SnO2 with an amorphous structure, reaction Sn-O + H2O → Sn-OH + H-O of one molecule with one Sn-O bond, at one 2.04 Å bond picked as typical, with the attacked Sn bonded to 7 O, and the leaving O to 3 Sn at angles of 109° and 133° to the bond, with the molecule beside it, before it reacts | r2SCAN+rVV10 (remark: a learned potential made the glass; other bonds change too) | internuclear distance r between the attacked tin and the leaving oxygen 2.07 angstrom | Sn–O_mol distance at the attacked Sn 3.33 angstrom | distance of the transferred hydrogen atom from the molecule's oxygen atom 1.02 angstrom | O(leaving)–H(transferred) distance 2.85 angstrom